Calculated properties

| Crystal | System | Functional | Remark | Mo 3d5/2 XPS peak position on a Fermi-referenced binding-energy scale calibrated with one measured line [eV] | Mo 3d5/2 BE shift from the substrate signal [eV] | Initial-state Mo 3d5/2 chemical shift referenced to the substrate signal [eV] | Final-state relaxation term in BE(Mo 3d5/2) − BE(substrate Mo 3d5/2) [eV] |
|---|---|---|---|---|---|---|---|
| Mo(110), with half a layer of O in threefold hollows (2×1) | surface Mo atom (bonded to O and 10 Mo, and to N of the adsorbate; 1.0 Å below the adsorbate-free surface's top heavy atom) beside reacted N2O (split into N2 (on Mo) and O (on Mo)), coverage 0.89 per nm² | r2SCAN ΔSCF on r2SCAN+rVV10 geometries | other products may be lower | 228.05 | 0.16 | 0.29 | -0.13 |